Computed values

Compound, System, Method, Remark, ⁶⁷Zn NQCC (C_Q) [MHz]
amorphous InGaZnO4 (cooled at 3 K/ps), "Zn atom (bonded to 5 O at 1.96 to 2.30 Å), defect-free, quenched sample 5", HSE06 on r²SCAN geometries, "such values missed their lab check; a learned potential made the glass; the sign means little, as η is near 1", -21.0